According to r2SCAN on HSE06 geometries, N incorporated on the C sublattice adjacent to a C-on-Si antisite in 4H-SiC (#186) (4H polytype, charge 0, spin 1/2, on the hexagonal site of C and the quasi-cubic site of Si, about Cs symmetry, nucleus: Si with 4 C at 1.88 to 1.91 Å, 2.66 Å from the atom with the most spin) (remark: the isotropic part lacks core polarization) has a Si-29 contact hyperfine constant of -61.2 MHz and an A_dip(²⁹Si) (A∥ = A_iso + 2A_dip) of -4.04 MHz.